First-principles data

a calculation of effective masses (r²SCAN on HSE06's structure, without spin-orbit coupling) predicts that CaGeMg3N4 [Cm] has a minimum eigenvalue of the hole effective-mass tensor of 0.45 m0, a separation ΔE between the top valence band and the next lower band at the hole band edge of 0.70 eV, a smallest vertical gap to the next band up among states near the conduction band edge of 2.37 eV and a minimum VB1–VB2 splitting over states near the VBM of 0.30 eV.

hybrid DFT (HSE06) predicts that cubic sodium tetraselenophosphate [I-43m] has an E_f of -0.9 eV atom⁻¹.